With DFT (PBEsol), we obtain for AuBe5-type UNi5 (+4.5% equibiaxial strain in (111), other strain components zero) a wavenumber of the lowest-lying optical phonon at the Brillouin zone centre (negative if imaginary) of 78.07 1/cm. With MACE-MPA-0 (machine-learned potential), we obtain for the platinum indium germanide Pt5InGe [P4/mmm] an elastic stiffness constant C44 of 60.12 GPa, an isotropic Poisson ratio (VRH) of 0.367, a polycrystalline longitudinal elastic wave velocity vl of 4.003 km s⁻¹, a polycrystalline transverse sound velocity of 1.835 km s⁻¹ and a θD from the mean sound velocity of 241.1 K. Calculations on intermetallic MnAg3 [I4/mmm] with DFT (r2SCAN) (remark: not the ground state) yield a wavenumber of the lowest-lying optical phonon at the Brillouin zone centre (negative if imaginary) of 79.65 1/cm. With DFT (r2SCAN), we obtain for the nickel phosphide Ni3P [I-4] (uniaxially strained by -1.2% along [001]) a mean lateral strain ε_lat of 0.478 %. Calculations on CaAt2 [P-3m1] (+3% equibiaxial strain in (0001), other strain components zero) with CAM-B3LYP yield a theoretical bandgap energy of 6.39 eV. With DFT-LDA, we obtain for RbLi2BrCl2 [Immm] (-1.6% uniaxial strain along [010]) (remark: doubtful) a hole eff. mass (directional harmonic avg.) of 0.995 m0. With DFT (PBEsol), we obtain for ordered Ge0.5Sn0.25Si0.25O2 [Pmmm] a CBM effective mass of 0.24 m0. With DFT (r2SCAN), we obtain for the barium calcium oxide Ba2CaO3 [P-3m1] an atomic volume of 18.6 A^3/atom.